crystal & symmetry & theory & ν of the strongest IR band [cm^-1] & absolute infrared intensity of the most intense band [km/mol] & total infrared absorption intensity [km/mol] & highest LO frequency of the IR-active modes [cm^-1] \\
\hline
BaSnSeS & P6₃mc & r2SCAN+rVV10 and r2SCAN & 283 & 494 & 1349 & 330 \\
CuSbTeO₆ & P-31c & PBEsol+U & 514 & 2469 & 4959 & 657 \\
ZnNiO2 & R-3m & r2SCAN+U and HSE06 & 330 & 1495 & 2425 & 578 \\
barium molybdenum nitride BaMoN₃ & C2/m & r²SCAN & 461 & 3971 & 11599 & 950 \\